HSE06 run on Bi2F8Zn (C2/m) finished: calculated E_gap = 6.2 eV
HISS run on AuBaS3Sc (Cmcm) finished: calculated E_gap = 2.4 eV
HSE06 run on AsO8PZn3 (P1) finished: calculated E_gap = 4.5 eV
PBEsol run on Li2S (P63/mmc), (11-20) surface, 5.8 Å film finished: calculated E_gap = 3.0 eV
r2SCAN+D3(BJ)-ATM run on GaN4PZn2 (Pmn21) finished: calculated E_gap = 2.7 eV
PBEsol run on Ba2O2S2Si (P21/m), (010) surface, d_slab = 12.1 Å finished: calculated E_gap = 3.2 eV
HSE06 run on Mg2N3Ta, (100)-oriented film, approximately 10 Å in thickness, {11-20}-oriented in the parent hexagonal frame, calcium in place of the outermost magnesium finished: calculated E_gap = 2.6 eV
HSE12s run on Cu5Ge (C2/m), (100) surface, d_slab = 15.3 Å finished: calculated E_gap = 0.0 eV